Relaxed structures from a DFT study of Cu substituting for Ti at the Σ5 (210)[001] symmetric tilt grain boundary in rock-salt TiN

They can include metastable forms and reference structures, such as a clean host or a free molecule. Learned potentials proposed many of the starting structures, and made any amorphous part.

A periodic cell (CuN104Ti103), relaxed in r2SCAN with the first 24 atoms held:
208
Lattice="8.4644 0 0 0 9.4634 0 0 0 26.5286" pbc="T T T"
Ti 2.116 4.108 1.014
Ti 6.348 4.108 1.014
N 0 4.194 0.982
N 4.232 4.194 0.982
Ti 0 8.84 1.014
Ti 4.232 8.84 1.014
N 2.116 8.925 0.982
N 6.348 8.925 0.982
N 2.116 2.374 1.881
N 6.348 2.374 1.881
N 0 7.105 1.881
N 4.232 7.105 1.881
N 0 2.374 24.647
N 4.232 2.374 24.647
N 2.116 7.105 24.647
N 6.348 7.105 24.647
Ti 0 4.108 25.515
Ti 4.232 4.108 25.515
N 2.116 4.194 25.547
N 6.348 4.194 25.547
Ti 2.116 8.84 25.515
Ti 6.348 8.84 25.515
N 0 8.925 25.547
N 4.232 8.925 25.547
Ti -0.001 2.419 2.046
Ti 4.232 2.421 2.048
Ti 2.119 7.147 2.038
Ti 6.345 7.147 2.038
N -0.001 0.469 2.806
N 4.232 0.472 2.809
Ti 2.116 0.561 2.762
Ti 6.347 0.561 2.762
N 2.116 5.198 2.808
N 6.348 5.198 2.808
Ti -0.001 5.295 2.773
Ti 4.231 5.298 2.775
Ti 2.116 3.339 3.823
N 4.231 3.323 3.791
Ti 6.348 3.34 3.823
N 8.463 3.324 3.791
N 2.116 8.05 3.784
Ti 4.232 8.076 3.819
N 6.346 8.05 3.784
Ti 8.463 8.073 3.823
Ti 0 1.385 4.731
N 2.115 1.423 4.732
Ti 4.231 1.38 4.744
N 6.348 1.423 4.733
Ti 2.118 6.108 4.736
Ti 6.344 6.109 4.736
N 4.231 6.153 4.732
N 8.463 6.15 4.726
Ti 4.231 4.237 5.68
Ti 8.463 4.243 5.678
N 2.114 4.258 5.725
N 6.349 4.258 5.725
N -0.001 8.975 5.689
Ti 2.118 8.977 5.669
N 4.231 8.987 5.716
Ti 6.343 8.977 5.67
Ti 2.11 2.365 6.648
N 4.231 2.36 6.634
Ti 6.352 2.364 6.648
N 8.463 2.357 6.639
N 2.115 7.09 6.634
Ti 4.231 7.095 6.63
N 6.346 7.089 6.634
Ti 8.463 7.082 6.632
Ti -0.001 0.442 7.545
N 2.113 0.468 7.549
N 6.348 0.469 7.549
Ti 4.23 0.485 7.59
Ti 2.099 5.215 7.612
N 4.23 5.196 7.553
Ti 6.362 5.214 7.612
N 8.463 5.182 7.561
N 2.112 3.305 8.547
Ti 4.231 3.333 8.537
N 6.349 3.305 8.547
N 4.231 8.04 8.533
N 8.463 8.048 8.523
Ti 2.115 8.079 8.527
Ti 6.346 8.08 8.527
Ti 8.462 3.322 8.584
Ti 2.045 1.386 9.438
Ti 6.416 1.387 9.438
N 8.462 1.372 9.416
Ti 4.23 6.111 9.447
Ti 8.463 6.158 9.418
N 4.23 1.404 9.478
N 2.108 6.143 9.478
N 6.352 6.143 9.478
Ti 2.12 4.139 10.504
Ti 6.341 4.138 10.504
N 4.23 4.251 10.468
N 8.462 4.265 10.471
Ti 4.231 8.903 10.492
N 2.111 8.998 10.459
N 6.349 8.998 10.459
Ti 8.462 8.961 10.499
Ti 4.23 2.301 11.205
Ti 2.106 7.044 11.215
Ti 6.354 7.044 11.215
N 2.168 2.347 11.355
N 6.292 2.347 11.355
N 4.23 7.094 11.379
N 8.462 7.089 11.369
Cu 8.463 2.384 11.562
Ti 2.093 0.644 12.233
Ti 6.367 0.643 12.233
Ti 8.462 5.34 12.22
Ti 4.23 5.362 12.248
N 8.462 0.473 12.309
N 4.229 0.551 12.278
N 2.112 5.276 12.277
N 6.348 5.276 12.277
N 2.114 0.565 14.245
N 6.345 0.565 14.245
N 4.23 5.277 14.242
N 8.462 5.278 14.239
Ti 4.23 0.631 14.27
Ti 8.462 0.638 14.272
Ti 2.108 5.361 14.276
Ti 6.352 5.361 14.276
N 4.23 2.365 15.142
N 2.113 7.099 15.139
N 6.347 7.098 15.139
N 8.462 2.372 15.156
Ti 2.114 2.32 15.312
Ti 6.347 2.32 15.312
Ti 4.23 7.05 15.304
Ti 8.463 7.052 15.303
Ti 4.231 4.177 16.033
Ti 8.463 4.178 16.03
Ti 2.113 8.907 16.029
Ti 6.348 8.907 16.029
N 2.114 4.269 16.07
N 6.346 4.27 16.07
N 4.23 8.999 16.065
N 8.462 9.001 16.065
N 2.115 1.414 17.05
N 6.347 1.414 17.05
N 4.231 6.146 17.046
N 8.463 6.148 17.047
Ti 4.23 1.396 17.081
Ti 8.463 1.397 17.085
Ti 2.115 6.128 17.08
Ti 6.346 6.128 17.08
N 4.231 3.314 17.993
N 8.463 3.315 17.993
Ti 2.114 3.353 18.009
Ti 6.348 3.353 18.009
N 2.115 8.047 17.989
N 6.347 8.047 17.989
Ti 4.23 8.084 18.006
Ti 8.463 8.085 18.006
Ti 2.116 0.492 18.925
Ti 6.346 0.492 18.925
Ti 4.231 5.225 18.924
Ti 8.463 5.225 18.926
N 4.23 0.477 18.981
N 8.463 0.477 18.983
N 2.114 5.21 18.98
N 6.347 5.21 18.98
N 2.115 2.372 19.894
Ti 4.231 2.371 19.895
N 6.347 2.372 19.894
Ti 8.463 2.371 19.896
Ti 2.115 7.104 19.894
N 4.231 7.104 19.894
Ti 6.348 7.104 19.894
N 8.463 7.103 19.894
N -0.001 4.266 20.808
N 4.232 4.266 20.808
N 2.116 8.997 20.808
N 6.347 8.997 20.808
Ti 2.116 4.251 20.864
Ti 6.347 4.251 20.864
Ti 4.231 8.982 20.864
Ti 8.463 8.982 20.863
Ti 2.115 1.392 21.78
N 4.231 1.429 21.797
Ti 6.347 1.392 21.78
N 8.463 1.429 21.798
Ti -0.001 6.124 21.781
Ti 4.231 6.123 21.781
N 2.115 6.162 21.797
N 6.347 6.162 21.797
Ti -0.001 3.347 22.707
N 2.115 3.329 22.741
Ti 4.232 3.347 22.708
N 6.347 3.329 22.741
Ti 2.116 8.079 22.708
N 4.231 8.06 22.741
Ti 6.348 8.079 22.708
N 8.463 8.06 22.741
N 2.116 0.474 23.722
N 6.348 0.474 23.722
N 0 5.206 23.722
N 4.232 5.206 23.722
Ti 4.231 0.566 23.755
Ti 8.463 0.566 23.756
Ti 2.115 5.298 23.756
Ti 6.347 5.298 23.756
Ti 2.116 2.422 24.481
Ti 6.348 2.422 24.481
Ti 0 7.154 24.482
Ti 4.232 7.154 24.481

A periodic cell (CuN104Ti103), relaxed in r2SCAN with the first 24 atoms held:
208
Lattice="8.4644 0 0 0 9.4634 0 0 0 26.5286" pbc="T T T"
Ti 2.116 4.108 1.014
Ti 6.348 4.108 1.014
N 0 4.194 0.982
N 4.232 4.194 0.982
Ti 0 8.84 1.014
Ti 4.232 8.84 1.014
N 2.116 8.925 0.982
N 6.348 8.925 0.982
N 2.116 2.374 1.881
N 6.348 2.374 1.881
N 0 7.105 1.881
N 4.232 7.105 1.881
N 0 2.374 24.647
N 4.232 2.374 24.647
N 2.116 7.105 24.647
N 6.348 7.105 24.647
Ti 0 4.108 25.515
Ti 4.232 4.108 25.515
N 2.116 4.194 25.547
N 6.348 4.194 25.547
Ti 2.116 8.84 25.515
Ti 6.348 8.84 25.515
N 0 8.925 25.547
N 4.232 8.925 25.547
Ti 4.235 2.42 2.04
Ti 8.462 2.42 2.04
Ti 2.116 7.147 2.038
Ti 6.348 7.148 2.043
N 4.233 0.466 2.798
N 8.462 0.466 2.798
Ti 2.115 0.572 2.775
Ti 6.348 0.57 2.769
N 2.116 5.203 2.809
N 6.348 5.203 2.808
Ti 0 5.294 2.77
Ti 4.23 5.294 2.771
Ti 2.116 3.346 3.804
N 4.231 3.319 3.784
Ti 6.347 3.346 3.814
N 8.463 3.319 3.784
N 2.115 8.049 3.779
Ti 4.233 8.065 3.817
N 6.347 8.05 3.786
Ti 8.462 8.065 3.816
N 2.115 1.409 4.695
Ti 4.237 1.369 4.725
N 6.347 1.418 4.727
Ti 8.458 1.369 4.725
N -0.001 6.149 4.73
Ti 2.115 6.112 4.745
N 4.231 6.149 4.73
Ti 6.348 6.106 4.748
Ti 0 4.234 5.666
Ti 4.229 4.235 5.667
N 2.115 4.254 5.705
N 6.348 4.252 5.718
N 0.001 8.984 5.713
Ti 2.115 8.966 5.672
N 4.23 8.984 5.713
Ti 6.346 8.962 5.675
Ti 2.115 2.329 6.569
N -0.001 2.359 6.622
N 4.23 2.36 6.622
Ti 6.347 2.363 6.629
Ti 0.006 7.095 6.631
N 2.115 7.082 6.625
Ti 4.223 7.096 6.63
N 6.346 7.083 6.634
N 2.114 0.474 7.531
N 6.346 0.463 7.543
N 4.229 5.189 7.544
N 8.463 5.188 7.544
Ti 4.239 0.495 7.579
Ti 8.455 0.494 7.579
Ti 2.114 5.18 7.644
Ti 6.347 5.206 7.599
N 2.115 3.27 8.43
N 6.347 3.296 8.525
N 0 8.032 8.533
N 4.228 8.033 8.533
Ti 2.114 8.085 8.498
Ti 6.346 8.066 8.525
Ti 0.061 3.348 8.551
Ti 4.167 3.347 8.551
Ti 2.114 1.442 9.413
Ti 6.346 1.378 9.434
N 2.115 6.181 9.412
N 0.003 1.401 9.467
N 4.225 1.401 9.467
Ti 0.023 6.047 9.453
Ti 4.205 6.047 9.453
N 6.347 6.13 9.469
N 4.265 4.251 10.427
N 8.427 4.25 10.427
Ti 6.346 4.151 10.472
Ti 0.011 8.891 10.498
Ti 4.218 8.892 10.497
N 2.114 8.965 10.476
N 6.346 8.972 10.461
N 2.113 2.24 11.231
Ti 0.005 2.348 11.211
Ti 4.222 2.348 11.212
Ti 2.114 6.952 11.181
Ti 6.345 7.013 11.206
N 0.006 7.041 11.348
N 4.223 7.041 11.347
N 6.345 2.354 11.362
Ti 6.346 0.622 12.241
Ti 0.016 5.291 12.239
Ti 4.211 5.291 12.239
N 0.002 0.532 12.268
N 4.225 0.533 12.268
Ti 2.114 0.605 12.262
N 6.346 5.245 12.283
N 2.114 5.367 12.358
Cu 2.114 3.406 12.681
N 6.346 0.581 14.242
N 2.114 0.526 14.278
Ti 0.002 0.669 14.274
Ti 4.225 0.669 14.274
Ti 2.114 5.337 14.317
N 4.246 5.33 14.265
N 8.446 5.33 14.265
Ti 6.346 5.392 14.286
Ti 2.114 2.409 15.201
N 4.248 2.388 15.188
N 8.444 2.389 15.187
N 2.114 7.121 15.204
N 6.346 7.124 15.158
Ti 6.346 2.335 15.327
Ti 0.019 7.072 15.327
Ti 4.209 7.073 15.327
Ti 6.347 8.936 16.041
Ti 2.114 8.972 16.037
Ti 4.243 4.197 16.06
Ti 8.45 4.196 16.06
N 2.114 4.282 16.116
N 6.346 4.291 16.074
N 4.232 9.025 16.072
N 8.46 9.025 16.072
Ti 0.031 1.408 17.093
N 2.114 1.435 17.052
Ti 4.198 1.408 17.093
N 6.347 1.434 17.059
Ti 2.114 6.147 17.113
N 4.23 6.166 17.066
Ti 6.346 6.153 17.096
N 8.463 6.166 17.066
N 4.23 3.326 18.006
N 8.463 3.327 18.006
Ti 2.114 3.354 18.005
Ti 6.347 3.365 18.017
N 2.115 8.063 18.013
Ti 4.235 8.097 18.02
N 6.347 8.064 18.002
Ti 8.459 8.097 18.021
Ti 2.115 0.5 18.948
Ti 6.347 0.503 18.934
Ti 0.003 5.24 18.94
Ti 4.226 5.24 18.94
N 4.23 0.492 18.989
N 8.463 0.492 18.99
N 2.115 5.216 18.995
N 6.346 5.222 18.99
N 2.115 2.378 19.905
Ti 4.236 2.383 19.904
N 6.347 2.381 19.904
Ti 8.458 2.383 19.904
Ti 2.115 7.112 19.916
N 4.231 7.114 19.906
Ti 6.347 7.112 19.905
N 8.463 7.113 19.906
N 0 4.274 20.817
N 4.231 4.274 20.817
N 2.115 9.003 20.823
N 6.348 9.005 20.816
Ti 2.115 4.256 20.869
Ti 6.347 4.258 20.868
Ti 4.231 8.993 20.865
Ti 8.463 8.993 20.865
N -0.001 1.435 21.804
Ti 2.115 1.397 21.793
N 4.231 1.435 21.804
Ti 6.347 1.396 21.789
Ti 4.233 6.128 21.79
Ti 8.462 6.128 21.79
N 2.115 6.165 21.809
N 6.347 6.167 21.804
N 2.115 3.332 22.747
N 6.347 3.333 22.746
Ti 4.232 3.35 22.713
Ti 8.463 3.35 22.713
Ti 2.115 8.084 22.712
N 4.231 8.064 22.746
Ti 6.348 8.085 22.714
N 8.463 8.064 22.747
N 2.116 0.476 23.727
N 6.348 0.477 23.724
N 4.232 5.208 23.725
N 8.463 5.208 23.725
Ti -0.001 0.567 23.761
Ti 4.231 0.567 23.76
Ti 2.115 5.299 23.758
Ti 6.347 5.301 23.76
Ti 2.116 2.424 24.485
Ti 6.348 2.423 24.485
Ti 4.233 7.153 24.487
Ti 8.463 7.154 24.488

A periodic cell (CuN104Ti103), relaxed in r2SCAN with the first 24 atoms held:
208
Lattice="8.4644 0 0 0 9.4634 0 0 0 26.5286" pbc="T T T"
Ti 2.116 4.108 1.014
Ti 6.348 4.108 1.014
N 0 4.194 0.982
N 4.232 4.194 0.982
Ti 0 8.84 1.014
Ti 4.232 8.84 1.014
N 2.116 8.925 0.982
N 6.348 8.925 0.982
N 2.116 2.374 1.881
N 6.348 2.374 1.881
N 0 7.105 1.881
N 4.232 7.105 1.881
N 0 2.374 24.647
N 4.232 2.374 24.647
N 2.116 7.105 24.647
N 6.348 7.105 24.647
Ti 0 4.108 25.515
Ti 4.232 4.108 25.515
N 2.116 4.194 25.547
N 6.348 4.194 25.547
Ti 2.116 8.84 25.515
Ti 6.348 8.84 25.515
N 0 8.925 25.547
N 4.232 8.925 25.547
Ti 0.001 2.422 2.046
Ti 4.231 2.422 2.046
Ti 2.116 7.152 2.042
Ti 6.348 7.153 2.044
N -0.001 0.476 2.806
N 4.232 0.476 2.806
Ti 2.115 0.568 2.77
Ti 6.348 0.57 2.768
N 2.116 5.207 2.806
N 6.348 5.207 2.807
Ti 0 5.3 2.772
Ti 4.231 5.3 2.772
N 0 3.328 3.787
Ti 2.116 3.349 3.816
N 4.231 3.328 3.787
Ti 6.348 3.349 3.817
N 2.115 8.062 3.781
Ti 4.234 8.08 3.812
N 6.347 8.061 3.785
Ti 8.462 8.081 3.812
N 2.115 1.431 4.725
Ti 4.233 1.39 4.745
N 6.348 1.432 4.73
Ti 8.462 1.389 4.744
Ti 2.115 6.124 4.748
Ti 6.348 6.121 4.743
N 4.233 6.161 4.724
N 8.462 6.16 4.724
Ti 4.232 4.248 5.667
Ti 8.463 4.248 5.666
N 2.116 4.268 5.715
N 6.348 4.269 5.718
N 0 9.003 5.714
Ti 2.116 8.984 5.67
N 4.232 9.003 5.714
Ti 6.347 8.984 5.667
N 0 2.374 6.631
Ti 2.115 2.375 6.626
N 4.231 2.374 6.631
Ti 6.348 2.376 6.637
N 2.115 7.1 6.604
Ti 4.234 7.11 6.615
N 6.347 7.107 6.63
Ti 8.461 7.111 6.615
N 2.115 0.481 7.546
N 6.347 0.483 7.548
N 4.232 5.215 7.544
N 8.462 5.215 7.543
Ti 4.234 0.501 7.602
Ti 8.461 0.501 7.602
Ti 2.115 5.247 7.591
Ti 6.347 5.235 7.601
N 2.116 3.322 8.527
N 6.347 3.324 8.531
Ti 0.014 3.353 8.527
Ti 4.216 3.353 8.527
N -0.001 8.057 8.526
Ti 2.116 8.057 8.47
N 4.231 8.056 8.526
Ti 6.347 8.09 8.522
Ti 6.347 1.404 9.449
Ti 4.242 6.141 9.437
Ti 8.452 6.142 9.437
Ti 2.115 1.345 9.47
N 0.004 1.422 9.478
N 4.227 1.422 9.478
N 2.115 6.173 9.461
N 6.347 6.164 9.473
N 2.115 8.977 10.394
Ti 6.347 4.207 10.476
N 0.001 4.28 10.459
Ti 2.115 4.264 10.465
N 4.228 4.28 10.459
Ti 0.035 8.958 10.516
Ti 4.195 8.958 10.516
N 6.347 9.016 10.461
Ti 0.019 2.321 11.219
Ti 4.21 2.322 11.219
N 2.115 2.441 11.24
Ti 2.114 7.121 11.192
Ti 6.347 7.072 11.212
N 6.347 2.385 11.378
N 0.004 7.121 11.375
N 4.225 7.121 11.375
Ti 6.347 0.66 12.249
Ti 0.014 5.38 12.242
Ti 4.215 5.38 12.242
N 4.298 0.563 12.266
N 8.395 0.564 12.266
N 2.114 5.313 12.275
N 6.346 5.309 12.275
Cu 2.114 1.346 12.72
N 6.346 0.534 14.24
N 4.232 5.254 14.24
N 8.461 5.254 14.24
Ti 0.001 0.616 14.255
Ti 4.226 0.617 14.255
Ti 2.114 5.331 14.277
Ti 6.347 5.346 14.269
N 2.115 0.502 14.363
N 6.347 7.076 15.148
N 4.234 2.338 15.162
N 8.46 2.338 15.162
N 2.115 7.06 15.153
Ti 2.115 2.3 15.319
Ti 6.347 2.294 15.317
Ti 4.231 7.026 15.315
Ti 8.463 7.026 15.315
Ti 4.234 4.153 16.036
Ti 8.461 4.153 16.037
Ti 2.115 8.87 16.024
Ti 6.348 8.881 16.05
N 2.115 4.249 16.081
N 6.347 4.244 16.07
N 4.231 8.978 16.062
N 8.463 8.978 16.062
Ti 0.001 1.371 17.088
N 2.115 1.394 17.071
Ti 4.229 1.371 17.088
N 6.347 1.391 17.055
Ti 2.115 6.092 17.087
N 4.232 6.124 17.054
Ti 6.347 6.102 17.081
N 8.463 6.124 17.054
Ti 2.115 3.339 18.016
N 4.232 3.294 17.995
Ti 6.347 3.331 18.017
N 8.463 3.294 17.995
N 2.115 8.029 17.994
N 6.348 8.025 17.995
Ti 4.236 8.064 18.016
Ti 8.458 8.064 18.016
Ti 2.115 0.472 18.942
Ti 6.348 0.477 18.932
Ti 4.232 5.208 18.931
Ti 8.463 5.208 18.931
N 4.231 0.459 18.987
N 8.462 0.459 18.987
N 2.115 5.194 18.989
N 6.347 5.192 18.984
Ti -0.001 2.355 19.897
N 2.115 2.357 19.899
Ti 4.231 2.355 19.897
N 6.348 2.357 19.9
N 0 7.087 19.902
Ti 2.116 7.088 19.897
N 4.231 7.087 19.902
Ti 6.347 7.09 19.892
N 0 4.253 20.811
N 4.232 4.253 20.811
N 2.116 8.983 20.814
N 6.348 8.985 20.811
Ti 2.115 4.239 20.867
Ti 6.348 4.239 20.868
Ti 0 8.969 20.866
Ti 4.231 8.969 20.866
N -0.001 1.419 21.802
Ti 2.116 1.382 21.787
N 4.231 1.419 21.803
Ti 6.348 1.382 21.784
Ti 0 6.112 21.786
Ti 4.231 6.112 21.786
N 2.116 6.151 21.803
N 6.348 6.152 21.8
N 2.116 3.321 22.744
Ti 4.233 3.341 22.71
N 6.348 3.321 22.744
Ti 8.463 3.341 22.71
N -0.001 8.053 22.745
Ti 2.116 8.072 22.709
N 4.232 8.053 22.745
Ti 6.348 8.071 22.709
N 2.116 0.47 23.724
N 6.348 0.47 23.722
N 0 5.202 23.722
N 4.232 5.202 23.722
Ti 4.232 0.564 23.762
Ti 8.463 0.564 23.762
Ti 2.115 5.294 23.761
Ti 6.348 5.294 23.76
Ti 2.116 2.419 24.484
Ti 6.348 2.419 24.484
Ti 4.233 7.15 24.486
Ti 8.463 7.15 24.485

A slab (CuN104Ti103), relaxed in r2SCAN with the first 24 atoms held:
208
Lattice="8.4644 0 0 0 9.4634 0 0 0 37.59" pbc="T T F"
N 0.002 2.404 16.917
N 4.234 2.404 16.917
N 2.118 7.136 16.917
N 6.35 7.136 16.917
Ti 0.002 4.137 17.78
Ti 4.234 4.137 17.78
N 2.118 4.226 17.819
N 6.35 4.226 17.819
Ti 2.118 8.869 17.78
Ti 6.35 8.869 17.78
N 0.002 8.958 17.819
N 4.234 8.958 17.819
Ti 2.118 4.101 19.817
Ti 6.35 4.101 19.817
N 0.002 4.18 19.779
N 4.234 4.18 19.779
Ti 0.002 8.833 19.817
Ti 4.234 8.833 19.817
N 2.118 8.911 19.779
N 6.35 8.911 19.779
N 2.118 2.36 20.672
N 6.35 2.36 20.672
N 0.002 7.091 20.672
N 4.234 7.091 20.672
N 2.122 0.582 6.494
N 6.355 0.582 6.494
N 0.006 5.314 6.494
N 4.239 5.314 6.494
Ti 0.006 0.616 6.674
Ti 4.238 0.616 6.674
Ti 2.122 5.348 6.674
Ti 6.354 5.348 6.674
N 0.006 2.351 7.43
N 4.238 2.351 7.43
N 2.122 7.083 7.429
N 6.354 7.083 7.429
Ti 2.122 2.283 7.564
Ti 6.354 2.283 7.564
Ti 0.006 7.015 7.564
Ti 4.238 7.015 7.564
Ti 0.006 4.171 8.279
Ti 4.238 4.171 8.279
N 2.122 4.287 8.341
N 6.354 4.287 8.341
Ti 2.122 8.903 8.279
Ti 6.354 8.903 8.279
N 0.006 9.019 8.341
N 4.238 9.019 8.341
N 2.122 1.425 9.331
N 6.354 1.425 9.331
N 0.006 6.156 9.331
N 4.238 6.156 9.331
Ti 0.005 1.431 9.385
Ti 4.238 1.431 9.385
Ti 2.122 6.163 9.385
Ti 6.354 6.163 9.385
Ti 2.121 3.393 10.248
Ti 6.354 3.393 10.248
Ti 0.005 8.125 10.249
Ti 4.237 8.124 10.249
N 0.005 3.338 10.267
N 4.237 3.338 10.267
N 2.121 8.07 10.267
N 6.353 8.07 10.267
Ti 2.121 0.502 11.206
Ti 6.353 0.502 11.206
Ti 0.005 5.234 11.206
Ti 4.237 5.234 11.206
N 0.005 0.498 11.26
N 4.237 0.498 11.26
N 2.121 5.23 11.26
N 6.353 5.23 11.26
Ti 0.004 2.391 12.173
N 2.12 2.395 12.163
Ti 4.237 2.391 12.173
N 6.352 2.395 12.163
N 0.004 7.126 12.162
Ti 2.12 7.123 12.173
N 4.236 7.126 12.162
Ti 6.353 7.123 12.173
N 0.004 4.289 13.081
Ti 2.12 4.279 13.138
N 4.236 4.289 13.081
Ti 6.352 4.279 13.138
Ti 0.004 9.011 13.138
N 2.12 9.021 13.082
Ti 4.236 9.011 13.138
N 6.352 9.021 13.082
Ti 2.119 1.41 14.069
Ti 6.352 1.41 14.069
N 0.003 1.457 14.07
N 4.235 1.457 14.07
Ti 0.003 6.143 14.068
Ti 4.236 6.143 14.068
N 2.119 6.188 14.07
N 6.351 6.188 14.07
Ti 0.002 3.373 14.97
N 2.119 3.354 15.014
Ti 4.235 3.373 14.97
N 6.351 3.354 15.014
N 0.003 8.085 15.014
Ti 2.119 8.105 14.971
N 4.235 8.085 15.014
Ti 6.351 8.104 14.971
N 2.118 0.5 15.994
N 6.351 0.5 15.995
Ti 0.003 0.593 16.033
Ti 4.235 0.593 16.033
N 0.002 5.231 15.995
N 4.234 5.231 15.994
Ti 2.119 5.326 16.032
Ti 6.351 5.325 16.032
Ti 2.118 2.451 16.754
Ti 6.35 2.451 16.755
Ti 0.002 7.182 16.755
Ti 4.234 7.183 16.755
Ti 0.002 2.41 20.839
Ti 4.233 2.411 20.839
Ti 2.117 7.139 20.836
Ti 6.35 7.14 20.839
N 0.001 0.457 21.6
N 4.234 0.457 21.599
Ti 2.119 0.559 21.568
Ti 6.35 0.558 21.563
N 2.118 5.191 21.606
N 6.35 5.19 21.605
Ti 0.003 5.285 21.562
Ti 4.233 5.286 21.562
N 0.002 3.308 22.584
Ti 2.117 3.331 22.62
N 4.234 3.308 22.584
Ti 6.35 3.332 22.621
N 2.118 8.043 22.577
N 6.351 8.043 22.583
Ti 0 8.057 22.609
Ti 4.237 8.058 22.609
N 2.118 1.413 23.519
Ti 4.239 1.361 23.526
N 6.35 1.414 23.525
Ti 8.461 1.361 23.527
N 0 6.142 23.522
Ti 2.118 6.104 23.547
N 4.236 6.141 23.522
Ti 6.35 6.097 23.535
Ti 0.002 4.23 24.463
N 2.118 4.244 24.513
Ti 4.234 4.23 24.464
N 6.35 4.246 24.515
N 0.003 8.98 24.511
Ti 2.118 8.968 24.466
N 4.234 8.98 24.512
Ti 6.351 8.969 24.458
Ti 2.119 2.344 25.412
Ti 6.349 2.348 25.428
N 0.003 2.352 25.435
N 4.233 2.351 25.437
N 2.119 7.07 25.403
Ti 4.242 7.092 25.416
N 6.35 7.079 25.428
Ti 8.458 7.093 25.417
N 2.118 0.455 26.341
N 6.35 0.459 26.339
N 0.001 5.189 26.337
N 4.235 5.189 26.338
Ti 0.008 0.471 26.402
Ti 4.228 0.468 26.404
Ti 2.119 5.199 26.39
Ti 6.349 5.186 26.399
N 2.118 3.295 27.327
N 6.35 3.303 27.331
N 0.003 8.039 27.33
Ti 2.119 8.03 27.255
N 4.234 8.04 27.331
Ti 6.35 8.07 27.322
Ti 0.01 3.344 27.365
Ti 4.226 3.345 27.37
Ti 2.121 1.359 28.236
Ti 6.348 1.405 28.216
Ti 4.239 6.131 28.211
Ti 8.461 6.128 28.212
N 0.01 1.386 28.278
N 4.227 1.383 28.282
N 2.119 6.128 28.258
N 6.35 6.122 28.263
N 2.124 8.933 29.192
N 6.355 8.988 29.243
N 0.003 4.243 29.272
Ti 2.113 4.203 29.315
N 4.234 4.24 29.276
Ti 6.353 4.166 29.314
Ti 0.058 8.896 29.311
Ti 4.18 8.904 29.331
Ti 2.119 7.032 30.017
Ti 6.35 6.99 30.022
Ti 0.075 2.228 30.051
Ti 4.145 2.205 30.069
N 2.124 2.384 30.098
N 6.355 2.329 30.152
N 0.005 7.068 30.159
N 4.231 7.067 30.161
Ti 6.363 0.605 30.907
Ti 0.024 5.336 30.924
Ti 4.214 5.333 30.923
Cu 1.968 0.587 30.999
N 4.375 0.55 31.05
N 8.349 0.551 31.069
N 2.118 5.306 31.104
N 6.349 5.307 31.092
